CuSe2O5 (copper(II) diselenite) in No. 15 by r2SCAN+rVV10 -> mean atoms-in-molecules (AIM) basin volume for Cu 10.4 Å^3, mean atoms-in-molecules (AIM) basin volume for Se 14.5 Å^3, mean atoms-in-molecules (AIM) basin volume for O 13.8 Å^3
BaMgPt2In in No. 119 by r2SCAN -> spectral width of the hyperbolic regime 0.00 eV, mean imaginary part of the interband dielectric function from 800 to 2500 nm 30